The (100) surface of Ag3PSe4 (Pmn21) (3.9 Å film) was studied in DFT-LDA, where its ionization potential equals 5.5 eV.

Within HSE06 hybrid DFT, the (10-10) surface of CsBr (P63/mmc) (12.9 Å film) is found to have an ionization potential of 5.5 eV. As measured, CsBr (Pm-3m) has an ionisation energy of 7.29 eV (photoelectric threshold).

The (110) face of CdSr2PAs (No. 36) (12.6 Å film) was studied in MS0, where its ionization potential equals 2.8 eV.

The (010) surface of YZrSe3 (P21/m) (3.8 Å film) was studied in r2SCAN+SOC, where its ionization potential equals 4.4 eV.

Within r2SCAN meta-GGA, the (100) face of La5PAs4 (No. 71) (8.6 Å film) is found to have an ionization potential of 3.5 eV.

The (010) face of Cs2SiH2F4 (No. 12) (11.8 Å film) was studied in HSE06 hybrid DFT, where its ionization potential equals 6.6 eV.

The (001) face of AgRbS3 (No. 15) (3.5 Å film) was studied in GGA-PBEsol, where its ionization potential equals 5.0 eV.

Within HSE06+D3, a sheet of InTe (R-3m) (3 layers) is found to have an ionization potential of 5.3 eV.

Within GGA-PBEsol, the (010) face of HfGeSi2O8 (No. 35) (9.5 Å film) is found to have an ionization potential of 6.8 eV.

Within HSE06 hybrid DFT, an atomically thin sheet of Ga2Te5 is found to have an ionization potential of 5.3 eV.

Within HSE06 hybrid DFT, the (010) face of CuYCaTe3 (No. 11) (4.2 Å film) is found to have an ionization potential of 5.5 eV.

The (10-10) surface of CdZn2S3 (P31m) (17.5 Å film) was studied in SG4, where its ionization potential equals 5.8 eV.

The (100) face of Ga2MgGeN4 (No. 121) (11.4 Å film) was studied in mBEEF, where its ionization potential equals 6.2 eV.

A sheet of BiSbTe3 (R3m) (2 layers) was studied in r2SCAN+D3(BJ) (remark: doubtful), where its ionization potential equals 5.0 eV.

The (010) surface of Ga3AlN2As2 (Cm) (8.9 Å film) was studied in DFT-LDA, where its ionization potential equals 4.8 eV.

The (010) face of MoBa3O6 (No. 12) (9.1 Å film) was studied in GGA-PBEsol (remark: doubtful: the cells may differ in a second way, such as a distortion that only some of them made, so their differences needn't come from the stated change), where its ionization potential equals 4.8 eV.